We ran HSE06 on r²SCAN geometries on a Ga atom (bonded to 4 O; 3.42 Å from the defect) at an O vacancy (charge 0; the missing O was bonded to 2 In and 1 Ga; nearest metals Ga at 1.9 Å, In at 1.9 Å, In at 2.4 Å, Zn at 3.3 Å and Zn at 3.4 Å) in low-density amorphous InGaZnO4 (4.75 g/cm³) (remark: such values missed their lab check; a learned potential made the glass; the structure isn't a minimum in HSE06; the sign means little, as η is near 1) and found that its quadrupole interaction constant C_Q of the ⁷¹Ga nucleus is 12.5 MHz.